Computed values

[r2SCAN+rVV10] single Hf atom on freestanding h-BN monolayer with a 21.8° tilt grain boundary of pentagon-heptagon (5-7) pairs containing N-N bonds, where it lands from below: Bader partial charge of hafnium = 0.68 e, μ_Hf (Hirshfeld) = 0.11 Bohr magnetons, net spin magnetization = 0.0 Bohr magnetons, shortest Hf–B interatomic distance = 2.32 Å, shortest Hf–N interatomic distance = 2.33 Å
[hybrid DFT (HSE06)] Y-doped wurtzite ZnO with Y on 4.17% of cation sites and charge-compensating vacancies on 2.08% of cation sites, stress-free, one quasi-random Zn45Y2O48 cell (remark: not checked against measurements): unit-cell parameter a = 3.268 Å, lattice constant c = 5.208 Å
[r2SCAN+rVV10] bare Al(100) following bromine adsorption, 9.4 × 10¹⁴ cm⁻² Br added, removal of one surface atom as AlBr(g), 1.27 nm² cell (remark: not checked against measurements; a rebuilt layer, which a real surface needn't reach; an upper bound): E_rem, lowest value among the sites found, any ligands sourced from the surface = 2.33 eV
[DFT (LDA)] antipolar Pbca phase of HfO2 with Ba substituted on 6.25% of the cation sites and 3.12% of the O sites vacant for charge compensation, clamped to the polar phase's (001) plane at +2% biaxial strain, in its own lowest orientation, one quasi-random Hf30Ba2O62 cell (remark: not checked against measurements): min(a_pc, b_pc, c_pc) = 4.888 Å, median of the three pseudocubic lattice parameters = 5.072 Å, long-axis lattice parameter of the pseudocubic cell = 5.330 Å
[DFT (r2SCAN)] anatase TiO2 in I41/amd, Cr on Ti's site, net spin 1 μB at charge +3 and 2 μB at charge +2 (remark: the same atoms are lower as another defect; the spin is unsure; a lower electronic state was found; such energies were too low in their lab check): vertical emission energy for radiative capture of an electron by the defect in charge state +3 = 1.09 eV
[DFT (r2SCAN)] amorphous In-Ga-Zn oxide (In:Ga:Zn = 3:2:1), In atom (bonded to 5 O; 3.69 Å from the defect) at an O vacancy holding two H (charge +2; as one H on metal and a hydroxyl; the missing O was bonded to 3 In and 1 Ga; nearest metals In at 2.1 Å, In at 2.2 Å, Ga at 2.4 Å, In at 2.4 Å and Ga at 3.7 Å) (remark: such values missed their lab check, which had only other elements; a learned potential made the glass): nuclear quadrupole interaction constant C_Q(¹¹⁵In) = 314 MHz, quadrupolar asymmetry = 0.36
[ωB97X-D3(BJ)] the reactant complex of the gas-phase ligand exchange VCl4 + AlH(CH3)2 → VHCl3 + Al(CH3)2Cl, doublet: V-Cl internuclear distance for the bond broken in going from reactants to products = 2.16 Å, Mayer bond order for the vanadium–chlorine bond that undergoes cleavage in the reaction = 1.02, Al-H internuclear distance for the bond broken in going from reactants to products = 1.60 Å, Mayer bond order for the aluminum–hydrogen bond that undergoes cleavage in the reaction = 0.94, vanadium–hydrogen distance for the bond that the reaction forms = 3.94 Å, Mayer bond order of the new V–H bond made by the reaction = 0.00
[harmonic transition-state theory on r2SCAN+rVV10//rev-vdW-DF2] RhCl(PF3)2(a) → RhCl(PF3)(a) + PF3(a) on the rhodium (211) surface (remark: the same calculation in rev-vdW-DF2 missed its lab check on barriers; a bond is so stretched that an adsorbate may be little more than its pieces; it probably has a faster way to split; no saddle, as the path falls straight to the products; the slab's lower magnetic state isn't used): 200 °C forward rate constant, log10(k/s⁻¹) = 11.2, 300 °C forward rate constant, log10(k/s⁻¹) = 11.5, 400 °C forward rate constant, log10(k/s⁻¹) = 11.7
[hybrid DFT (HSE06)] bixbyite In2O3 in Ia-3, Be on In's site, charge 0, spin 1/2, on the In site with 6 O at a mean 2.19 Å, about C1 symmetry, nucleus: O with 4 In at 2.16 to 2.28 Å, 2.62 Å from the atom with the most spin (remark: a lower, rearranged state exists): smallest-magnitude principal value of the ¹⁷O hyperfine tensor = 0.32 MHz, ¹⁷O HFC principal value A_ii (second largest in magnitude) = 0.74 MHz, ¹⁷O principal hyperfine coupling constant (largest in magnitude) = -46.8 MHz, core spin-polarisation contribution to A_iso(¹⁷O) = 13.5 MHz
[ωB97M-V/SMD//B3LYP-D4 with 12 explicit outer waters and a learned potential's vibrations] aqueous conversion of [In(C3H7NO2)(OH)(H2O)4]²⁺ (octahedral, singlet, ligand bound by 1 carboxyl O, protonated at amine N) to [In(C3H7NO2)(OH)(H2O)5]²⁺ (pentagonal bipyramidal, singlet, ligand bound by 1 carboxyl O, protonated at amine N), balanced by liquid water; ligand, in any protonation state: L-alaninate (remark: not checked against measurements; unsure by about 10 kJ/mol; a structure keeps a stray imaginary mode): standard Gibbs free energy change at 25 °C = 21.0 kJ/mol
[CCSD(T) with measured sublimation enthalpies] the reaction W(CH3)6(g) + 3 N2H4(g) → W(s) + 6 HCN(g) + 12 H2(g): 298 K reaction enthalpy = 2.46 eV
[r2SCAN with semicore states] amorphous oxide of Ga and Zn in the atomic ratio 1:5, O atom (bonded to 1 Ga and 3 Zn at 1.87 to 2.12 Å), defect-free, quenched sample 4 (remark: such values missed their lab check; a learned potential made the glass): NQCC C_Q for ¹⁷O = -3.04 MHz